[r²SCAN+rVV10] H/Si(111), coverage 3.9 H nm⁻², adsorbed on the clean 2×2 adatom/rest-atom reconstruction, 1.53 nm² cell (remark: from a provisional projection): pre-modification mean ICOHP of the Si-Si back bonds that survive, at surface Si that becomes bonded to 1 added H = -4.62 eV, bond-averaged ICOHP for intact back bonds from surface Si with 1 added H to neighboring Si, after modification = -4.50 eV